First-principles data

[r2SCAN] CaSnO3 (Imma): r2SCAN band gap before spin-orbit correction = 3.04 eV [experiment: CaSnO3 (orthorhombic perovskite): band gap 4.4 eV]
[r2SCAN] NH4ScF4 (Pnma): r2SCAN band gap before spin-orbit correction = 6.99 eV
[r2SCAN] Li2LaYTe4 (P2/m): r2SCAN band gap before spin-orbit correction = 1.32 eV
[r2SCAN] K2Mo3O12Zn2 (P2_1/c): r2SCAN band gap before spin-orbit correction = 3.87 eV
[r2SCAN] CdCoIO6 (P312): r2SCAN band gap before spin-orbit correction = 1.60 eV
[r2SCAN] Bi4MgO8 (P-1): r2SCAN band gap before spin-orbit correction = 1.09 eV
[r2SCAN] C6H5BrN2O2 (Pna2_1): r2SCAN band gap before spin-orbit correction = 2.13 eV
[r2SCAN] RbIn(PO4)(OH) (P43212): r2SCAN band gap before spin-orbit correction = 4.28 eV
[r2SCAN] LiO5SiTa (P2_1/c): r2SCAN band gap before spin-orbit correction = 4.42 eV
[r2SCAN] rubidium tetraperoxoniobate (I-42m): r2SCAN band gap before spin-orbit correction = 3.33 eV
[r2SCAN] AgCl4Cu2Na (I-42m): r2SCAN band gap before spin-orbit correction = 1.17 eV
[r2SCAN] CeF12Rb2Zn3 (R-3m): r2SCAN band gap before spin-orbit correction = 0.53 eV